Calculated properties

* cuprite (Cu₂O), defect pair of oxygen-site chlorine and hydrogen in an interstitial position (Cl_O–Hᵢ), charge 0, C1 symmetry: PBEsol at r2SCAN's lattice (remark: the structure may be metastable in r2SCAN; may depend on the cell's size and k-points) average distance between the defect H atom and 2 neighboring Cu atoms 1.592 Å